Calculated properties

When L10 PtV is calculated with MACE-MPA-0 (machine-learned potential), the isotropic shear modulus μ (Hill approximation) is 124.6 GPa, the Hill-averaged Young's modulus is 318.7 GPa, the stiffness matrix element C11 is 459.7 GPa, the stiffness matrix element C12 is 127.2 GPa, the stiffness matrix element C13 is 148.1 GPa and the stiffness matrix element C33 is 399.3 GPa. We ran MACE-MPA-0 (machine-learned potential) on Ga₂In₂Sc₃N₇ [R3m, No. 160] and found that its isotropic shear modulus μ (Hill approximation) is 86.51 GPa, its Hill-averaged Young's modulus is 223.9 GPa, its stiffness matrix element C11 is 345.4 GPa, its stiffness matrix element C12 is 135.4 GPa, its stiffness matrix element C13 is 87.46 GPa and its stiffness matrix element C33 is 324.0 GPa. We ran SevenNet-l3i5 (machine-learned potential) on Ti3SnC [Pm-3m] and found that its isotropic shear modulus μ (Hill approximation) is 61.03 GPa, its Hill-averaged Young's modulus is 162.8 GPa, its stiffness matrix element C11 is 290.0 GPa, its stiffness matrix element C12 is 100.5 GPa, its stiffness matrix element C44 is 45.13 GPa and its Hill-averaged Poisson ratio is 0.334. When Ni₆Pt₂FeMn₃ [Pmm2, No. 25] is calculated with MACE-MPA-0 (machine-learned potential), the isotropic shear modulus μ (Hill approximation) is 87.99 GPa, the Hill-averaged Young's modulus is 226.3 GPa, the Hill-averaged Poisson ratio is 0.286, the polycrystalline longitudinal sound velocity is 5.258 km s⁻¹, the transverse sound velocity v_t of the polycrystalline aggregate is 2.878 km s⁻¹ and the Debye temperature (elastic) is 411.2 K. When Mn₂₃B₆ [Fm3̄m, No. 225] (under 1.5 GPa) is calculated with SevenNet-l3i5 (machine-learned potential), the isotropic shear modulus μ (Hill approximation) is 112.4 GPa, the Hill-averaged Young's modulus is 295.6 GPa, the stiffness matrix element C11 is 391.7 GPa, the stiffness matrix element C12 is 203.0 GPa, the stiffness matrix element C44 is 126.4 GPa and the Hill-averaged Poisson ratio is 0.315. We ran PET-MAD-S 1.6 (machine-learned potential) on La3CuZn2CdSi2 [Amm2] and found that its isotropic shear modulus μ (Hill approximation) is 21.75 GPa, its Hill-averaged Young's modulus is 58.46 GPa, its Hill-averaged Poisson ratio is 0.344, its polycrystalline longitudinal sound velocity is 3.776 km s⁻¹, its transverse sound velocity v_t of the polycrystalline aggregate is 1.842 km s⁻¹ and its Debye temperature (elastic) is 218.4 K. When In₂CaGeO₆ [R3̄, No. 148] is calculated with r2SCAN, the isotropic shear modulus μ (Hill approximation) is 63.47 GPa, the Hill-averaged Young's modulus is 158.9 GPa, the stiffness matrix element C11 is 287.6 GPa, the stiffness matrix element C12 is 108.8 GPa and the stiffness matrix element C13 is 41.57 GPa. When AuTlSe [P4/nmm, No. 129] is calculated with rev-vdW-DF2, the isotropic shear modulus μ (Hill approximation) is 7.57 GPa, the Hill-averaged Young's modulus is 21.26 GPa, the stiffness matrix element C11 is 49.14 GPa, the stiffness matrix element C12 is 24.18 GPa, the stiffness matrix element C13 is 35.17 GPa and the stiffness matrix element C33 is 45.72 GPa. We ran PET-MAD-S 1.6 (machine-learned potential) on Ga₆BAs₇ [R3m, No. 160] and found that its isotropic shear modulus μ (Hill approximation) is 44.53 GPa, its Hill-averaged Young's modulus is 110.0 GPa, its stiffness matrix element C11 is 131.3 GPa, its stiffness matrix element C12 is 39.14 GPa, its stiffness matrix element C13 is 32.23 GPa and its stiffness matrix element C33 is 151.9 GPa. We ran EAM (force field) on Fe₄TiMg [F4̄3m, No. 216] and found that its isotropic shear modulus μ (Hill approximation) is 74.73 GPa, its Hill-averaged Young's modulus is 193.6 GPa, its stiffness matrix element C11 is 245.5 GPa, its stiffness matrix element C12 is 113.8 GPa, its stiffness matrix element C44 is 81.30 GPa and its Hill-averaged Poisson ratio is 0.295. When SeO₃ [R3̄c, No. 167] is calculated with PET-MAD-S 1.6 (machine-learned potential), the isotropic shear modulus μ (Hill approximation) is 151.1 GPa, the Hill-averaged Young's modulus is 338.1 GPa, the stiffness matrix element C11 is 310.2 GPa, the stiffness matrix element C12 is 1.35 GPa, the stiffness matrix element C13 is 91.40 GPa and the stiffness matrix element C33 is 375.4 GPa. When BaGe₂ [P6/mmm, No. 191] is calculated with MACE-MPA-0 (machine-learned potential), the isotropic shear modulus μ (Hill approximation) is 13.57 GPa, the Hill-averaged Young's modulus is 36.87 GPa, the stiffness matrix element C11 is 63.31 GPa, the stiffness matrix element C12 is 52.99 GPa, the stiffness matrix element C13 is 23.58 GPa and the stiffness matrix element C33 is 67.09 GPa. We ran MACE-MPA-0 (machine-learned potential) on ZnNi₄Sc [F4̄3m, No. 216] and found that its isotropic shear modulus μ (Hill approximation) is 60.36 GPa, its Hill-averaged Young's modulus is 158.4 GPa, its stiffness matrix element C11 is 203.9 GPa, its stiffness matrix element C12 is 108.7 GPa, its stiffness matrix element C44 is 70.76 GPa and its Hill-averaged Poisson ratio is 0.312. We ran MACE-MPA-0 (machine-learned potential) on La2AlSi2 [Immm] and found that its isotropic shear modulus μ (Hill approximation) is 49.80 GPa, its Hill-averaged Young's modulus is 119.8 GPa, its Hill-averaged Poisson ratio is 0.203, its polycrystalline longitudinal sound velocity is 5.069 km s⁻¹, its transverse sound velocity v_t of the polycrystalline aggregate is 3.096 km s⁻¹ and its Debye temperature (elastic) is 357.6 K. When MnPd5 [Amm2] is calculated with PET-OMat-S (machine-learned potential), the isotropic shear modulus μ (Hill approximation) is 42.97 GPa, the Hill-averaged Young's modulus is 116.7 GPa, the Hill-averaged Poisson ratio is 0.358, the polycrystalline longitudinal sound velocity is 4.269 km s⁻¹, the transverse sound velocity v_t of the polycrystalline aggregate is 2.006 km s⁻¹ and the Debye temperature (elastic) is 271.3 K. When RhCoZr₂ [Cmmm, No. 65] is calculated with MACE-MPA-0 (machine-learned potential), the isotropic shear modulus μ (Hill approximation) is 30.20 GPa, the Hill-averaged Young's modulus is 84.48 GPa, the Hill-averaged Poisson ratio is 0.399, the polycrystalline longitudinal sound velocity is 4.644 km s⁻¹, the transverse sound velocity v_t of the polycrystalline aggregate is 1.906 km s⁻¹ and the Debye temperature (elastic) is 248.8 K. We ran r2SCAN on antiperovskite SnCa₃O [Pm3̄m, No. 221] and found that its isotropic shear modulus μ (Hill approximation) is 51.48 GPa, its Hill-averaged Young's modulus is 120.3 GPa, its stiffness matrix element C11 is 122.0 GPa, its stiffness matrix element C12 is 29.78 GPa and its stiffness matrix element C44 is 55.42 GPa. When NiZr₂AsP [P6₃/mmc, No. 194] is calculated with MACE-MPA-0 (machine-learned potential), the isotropic shear modulus μ (Hill approximation) is 91.60 GPa, the Hill-averaged Young's modulus is 232.9 GPa, the stiffness matrix element C11 is 284.3 GPa, the stiffness matrix element C12 is 112.6 GPa, the stiffness matrix element C13 is 125.7 GPa and the stiffness matrix element C33 is 236.5 GPa. We ran GFN1-xTB (tight binding) on PbTe [Cmcm, No. 63] and found that its isotropic shear modulus μ (Hill approximation) is 40.07 GPa, its Hill-averaged Young's modulus is 105.0 GPa, its energy relative to the NiAs-type phase is 3.77 meV per atom, its Hill-averaged Poisson ratio is 0.311, its polycrystalline longitudinal sound velocity is 3.979 km s⁻¹ and its transverse sound velocity v_t of the polycrystalline aggregate is 2.085 km s⁻¹. Measurements on PbTe (Fm-3m) find a Young's modulus of 58 GPa, a Poisson's ratio of 0.28 (300 K, ultrasonic pulse-echo), a longitudinal speed of sound of 2910 m/s (300 K, ultrasonic pulse-echo) and a transverse speed of sound of 1610 m/s (300 K, ultrasonic pulse-echo). Measurements on PbTe (cubic, Fm-3m) find a shear modulus of 22 GPa (293 K, polycrystal average from single-crystal data). We ran SevenNet-l3i5 (machine-learned potential) on WNi7 [Fm-3m] and found that its isotropic shear modulus μ (Hill approximation) is 85.05 GPa, its Hill-averaged Young's modulus is 226.8 GPa, its stiffness matrix element C11 is 287.2 GPa, its stiffness matrix element C12 is 197.3 GPa, its stiffness matrix element C44 is 130.1 GPa and its Hill-averaged Poisson ratio is 0.334. When ScLaNa₂Te₄ [P2/m, No. 10] is calculated with PET-OMat-S (machine-learned potential), the isotropic shear modulus μ (Hill approximation) is 16.29 GPa, the Hill-averaged Young's modulus is 41.10 GPa, the Hill-averaged Poisson ratio is 0.262, the polycrystalline longitudinal sound velocity is 3.264 km s⁻¹, the transverse sound velocity v_t of the polycrystalline aggregate is 1.854 km s⁻¹ and the Debye temperature (elastic) is 192.4 K. When Sc₃Ba₇N₂ [I4/mmm, No. 139] is calculated with PET-MAD-S 1.6 (machine-learned potential), the isotropic shear modulus μ (Hill approximation) is 5.71 GPa, the Hill-averaged Young's modulus is 15.69 GPa, the stiffness matrix element C11 is 26.60 GPa, the stiffness matrix element C12 is 24.21 GPa, the stiffness matrix element C13 is 13.69 GPa and the stiffness matrix element C33 is 31.36 GPa. When Zn₂HgMgSe₂S₂ [Cm, No. 8] is calculated with PET-OMat-S+D3(BJ) (machine-learned potential), the isotropic shear modulus μ (Hill approximation) is 20.03 GPa, the Hill-averaged Young's modulus is 53.87 GPa, the Hill-averaged Poisson ratio is 0.344, the polycrystalline longitudinal sound velocity is 4.048 km s⁻¹, the transverse sound velocity v_t of the polycrystalline aggregate is 1.972 km s⁻¹ and the Debye temperature (elastic) is 231.0 K. When Cd₄CsN₂As [P4/mmm, No. 123] is calculated with PET-MAD-S 1.6 (machine-learned potential), the isotropic shear modulus μ (Hill approximation) is 14.53 GPa, the Hill-averaged Young's modulus is 39.10 GPa, the stiffness matrix element C11 is 107.6 GPa, the stiffness matrix element C12 is 24.58 GPa, the stiffness matrix element C13 is 15.92 GPa and the stiffness matrix element C33 is 64.68 GPa. When H₄PbNCl₃ [R3, No. 146] is calculated with rev-vdW-DF2, the isotropic shear modulus μ (Hill approximation) is 5.79 GPa, the Hill-averaged Young's modulus is 16.22 GPa, the stiffness matrix element C11 is 33.23 GPa, the stiffness matrix element C12 is 25.27 GPa and the stiffness matrix element C13 is 22.46 GPa. We ran Stillinger-Weber (force field) on Zn₃HgS₂Se₂ [Pmm2, No. 25] and found that its isotropic shear modulus μ (Hill approximation) is 24.07 GPa, its Hill-averaged Young's modulus is 64.81 GPa, its Hill-averaged Poisson ratio is 0.346, its polycrystalline longitudinal sound velocity is 4.237 km s⁻¹, its transverse sound velocity v_t of the polycrystalline aggregate is 2.054 km s⁻¹ and its Debye temperature (elastic) is 243.4 K. We ran PET-OMat-S (machine-learned potential) on TlAg₂CsSe₂ [P3̄m1, No. 164] and found that its isotropic shear modulus μ (Hill approximation) is 13.57 GPa, its Hill-averaged Young's modulus is 35.27 GPa, its stiffness matrix element C11 is 63.56 GPa, its stiffness matrix element C12 is 32.04 GPa, its stiffness matrix element C13 is 16.58 GPa and its stiffness matrix element C33 is 31.31 GPa. We ran SevenNet-l3i5 (machine-learned potential) on MgB₂S₄ [I4/m, No. 87] and found that its isotropic shear modulus μ (Hill approximation) is 21.66 GPa, its Hill-averaged Young's modulus is 52.45 GPa, its stiffness matrix element C11 is 47.39 GPa, its stiffness matrix element C12 is 16.40 GPa, its stiffness matrix element C13 is 9.06 GPa and its stiffness matrix element C33 is 126.4 GPa. We ran MACE-MPA-0 (machine-learned potential) on Fe₃Mo₅ [Cmmm, No. 65] and found that its isotropic shear modulus μ (Hill approximation) is 61.55 GPa, its Hill-averaged Young's modulus is 169.1 GPa, its Hill-averaged Poisson ratio is 0.374, its polycrystalline longitudinal sound velocity is 5.675 km s⁻¹, its transverse sound velocity v_t of the polycrystalline aggregate is 2.549 km s⁻¹ and its Debye temperature (elastic) is 353.6 K. We ran PET-OMat-S (machine-learned potential) on V₃HfO₆ [R3̄, No. 148] and found that its isotropic shear modulus μ (Hill approximation) is 56.59 GPa, its Hill-averaged Young's modulus is 150.8 GPa, its stiffness matrix element C11 is 222.0 GPa, its stiffness matrix element C12 is 117.1 GPa, its stiffness matrix element C13 is 113.4 GPa and its stiffness matrix element C33 is 216.5 GPa. When Hg₅CdS₅Se [P3m1, No. 156] is calculated with Stillinger-Weber (force field), the isotropic shear modulus μ (Hill approximation) is 25.52 GPa, the Hill-averaged Young's modulus is 67.60 GPa, the stiffness matrix element C11 is 100.3 GPa, the stiffness matrix element C12 is 48.10 GPa, the stiffness matrix element C13 is 43.86 GPa and the stiffness matrix element C33 is 105.1 GPa. We ran GFN1-xTB (tight binding) on ordered ZrSe₂.₅S₀.₅ [Pm, No. 6] and found that its isotropic shear modulus μ (Hill approximation) is 23.41 GPa, its Hill-averaged Young's modulus is 60.26 GPa and its Hill-averaged Poisson ratio is 0.287.